Rh2ZnIn in P4/mmm, #123 was studied in DFT (r2SCAN), where its mean atomic volume equals 14.8 Å³/atom. Mo2Cr3Fe in R-3m, #166 was studied in DFT (r2SCAN), where its mean atomic volume equals 12.9 Å³/atom. Within r2SCAN+rVV10, C14H15NO in P-1 is found to have a mean atomic volume of 8.6 Å³/atom. ZrRhCu4 in F-43m, #216 was studied in DFT (r2SCAN), where its mean atomic volume equals 13.2 Å³/atom. Within DFT (r2SCAN), Nb4W3Mo2 in P-3m1, #164 is found to have a mean atomic volume of 16.6 Å³/atom. MoCo2Pt in I-4m2 was studied in DFT (r2SCAN), where its mean atomic volume equals 13.1 Å³/atom. Within DFT (r2SCAN), La2RhAu2 in C2/m, #12 is found to have a mean atomic volume of 24.9 Å³/atom. TmMo2O7F in P2/c, #13 was studied in DFT (r2SCAN), where its mean atomic volume equals 14.1 Å³/atom. Within r2SCAN+rVV10, TlPb5Cl11 in C2/m is found to have a mean atomic volume of 29.1 Å³/atom. Within DFT (r2SCAN), La2Pd2In in P4/mbm, #127 is found to have a mean atomic volume of 24.9 Å³/atom. Within r2SCAN+U, CaFe3(CO3)4 in R3 is found to have a mean atomic volume of 10.6 Å³/atom. Within r2SCAN+U, Rb4TlNi3F12 in Im-3m, #229 is found to have a mean atomic volume of 15.1 Å³/atom. TiCuGa in Cmcm was studied in DFT (r2SCAN), where its mean atomic volume equals 14.1 Å³/atom. CuGaCrO4 in P4_122, #91 was studied in r2SCAN+U, where its mean atomic volume equals 10.2 Å³/atom. Fe2Ni2Ir5 in C2/m, #12 was studied in DFT (r2SCAN), where its mean atomic volume equals 13.2 Å³/atom. Ba3AcInS6 in R-3c, #167 was studied in r2SCAN+rVV10, where its mean atomic volume equals 27.9 Å³/atom. ZrRuSn in P4/nmm was studied in DFT (r2SCAN), where its mean atomic volume equals 20.4 Å³/atom. NdNi9In2 in P4/mbm, #127 was studied in DFT (r2SCAN), where its mean atomic volume equals 13.6 Å³/atom. AlPSe3 in C2/m, #12 was studied in r2SCAN+rVV10, where its mean atomic volume equals 25.7 Å³/atom. Cs8BeZr6Br20 in Fm-3m, #225 was studied in r2SCAN+rVV10, where its mean atomic volume equals 35.8 Å³/atom. La3Fe7B2 in R-3m was studied in DFT (r2SCAN), where its mean atomic volume equals 15.4 Å³/atom. Within DFT (r2SCAN), Nb4GaC2Sb in P-6m2, #187 is found to have a mean atomic volume of 15.2 Å³/atom. Ni2PdCu5 in C2/m, #12 was studied in DFT (r2SCAN), where its mean atomic volume equals 11.6 Å³/atom. Within r2SCAN+rVV10, Ta2MoTe2S4 in P3m1 is found to have a mean atomic volume of 22.0 Å³/atom.